Simulation summary

crystal, system, functional, remark, result
the aqueous cleavage of the Si-O bond of Si(OSiH3)2(SiH3)-OSiH3 (a cluster model of silicon's native oxide) by HF2⁻, "3 further explicit waters, etchant at 1 mol/L, associative path", ωB97M-V/SMD//B3LYP-D4, this method missed its lab check, "electronic complexation energy (reactant complex minus separated reactants) -30.1 kJ mol⁻¹; electronic energy of TS1 (Si–F bond formation) relative to the isolated reactants -30.8 kJ mol⁻¹; electronic energy of INT (adduct) relative to infinitely separated reactants -42.0 kJ mol⁻¹; ΔE(TS2, Si–O cleavage + H transfer) vs. separated reactants -23.1 kJ mol⁻¹; electronic energy of the exit-channel complex relative to the separated-reactant asymptote -69.0 kJ mol⁻¹"
"amorphous Si2N2O surface model with NH2, OH and NH groups at respective areal densities of 1.7, 3.4 and 3.4 nm⁻²", "HfCl4 adsorbed, 1.18 nm² of surface per supercell", transition-state theory on r²SCAN+rVV10, not checked against measurements; includes a surface proton's move; one patch of a glass that a learned potential made; the slab has a lower form, Arrhenius E_des for intact molecular desorption at 250 °C 1.75 eV; log10 of the prefactor of molecular desorption in s⁻¹ at 250 °C 17.8; log10 k_des (k_des in s⁻¹) for desorption of the intact molecule at 150 °C -3.0; log10 k_des (k_des in s⁻¹) for desorption of the intact molecule at 250 °C 1.0; log10 k_des (k_des in s⁻¹) for desorption of the intact molecule at 350 °C 3.7; log10 k_des (k_des in s⁻¹) for desorption of the intact molecule at 450 °C 5.6
amorphous InGaZnO4, "Zn atom (bonded to 4 O; to 5 O without the defect; 2.48 Å from the defect) at an O vacancy holding two H (charge +2; as one H on metal and a hydroxyl; the missing O was bonded to 2 In, 1 Ga and 1 Zn; nearest metals Ga at 2.0 Å, In at 2.2 Å, Zn at 2.5 Å, In at 2.5 Å and Zn at 3.2 Å)", LAK on r²SCAN geometries, such values missed their lab check; a learned potential made the glass, ⁶⁷Zn NMR quadrupolar coupling parameter C_Q 30.4 MHz
β-Si3N4, "pair made of Ti replacing Si and a H interstitial defect, charge 0, spin 1/2, about Cs symmetry, nucleus: N with 2 Si at 1.67 Å and 1 Ti at 1.91 Å, 1.91 Å from the atom with the most spin", hybrid DFT (HSE06), -, isotropic ¹⁴N hfcc -4.86 MHz; b(¹⁴N) in A∥ = a + 2b 1.03 MHz; e²Qq/h (¹⁴N) 1.19 MHz; EFG asymmetry parameter η 0.02; integrated spin magnetization in the atom's Voronoi volume 0.022 electrons; net s-electron spin within the atom's projector augmented-wave sphere -0.002 electrons